Computed values

Q: What does PBEsol+D3 give for a 2D sheet of SrO4Cl2 (space group Ccce) (1L)?
A: The hole mass (harmonic mean over directions) is 3.185 m_e.

Q: What does HSE06 give for ThCuAsO(1 0 0) surface (space group P4/nmm) (3.9 Å slab) (remark: doubtful: it includes the strain energy of another functional's geometry)?
A: The surface energy is 1.15 J/m2.

Task: estimate the HSE06 result for Zr_Hf (site 1 of 2) in Hf2TaNb3N6 (space group P3m1) (site fraction 1/8).
Answer: substitution energy -0.11 eV

Task: estimate the AM05 result for v_B⁰ in ScIrCoB2 (space group I-4m2) (vs. pure elements, 25 atoms/cell) (remark: doubtful: it includes the strain energy of another functional's geometry).
Answer: formation energy 2.63 eV

Task: estimate the HSE06 result for the (11-20) surface of Co4PdNi (space group P-6m2) (5.1 Å film).
Answer: calculated band gap 0.00 eV

Task: estimate the HSE06 result for Br_O (next to 4 Ta) in Mg3Ta6O11 (space group P-3m1) (site fraction 1/22).
Answer: calculated gap between filled and empty levels 0.000 eV

Q: What does r2SCAN+SOC give for the (100) surface of PdZn3 (space group I4/mmm) (7.4 Å film)?
A: The calculated band gap is 0.00 eV.

Q: What does GGA-PBEsol give for v_Al⁰ in ordered Zr3In0.5Al0.5 (space group Pm-3) (32-site supercell)?
A: The density of states within about 0.4 eV of the Fermi level is 1.141 states/eV per atom.

Task: estimate the r²SCAN result for TiV2Mn (space group Immm).
Answer: elastic Debye temperature 384.0 K

Q: What does GGA-PBEsol give for Na_Ti (12-fold site) in Ti5Te4 (space group I4/m) (site fraction 1/15)?
A: The density of states within about 0.4 eV of the Fermi level is 0.825 states/eV per atom.

Q: What does r²SCAN give for Xe_i⁰ in BaCo2Ga9 (space group P6/mmm) (24-site supercell)?
A: The largest shift of a host atom is 2.563 Å.

Task: estimate the GGA-PBEsol result for the (110) surface of V2Mn3Al (space group P4/mmm) (8.1 Å film) (remark: doubtful).
Answer: surface energy 2.87 J/m2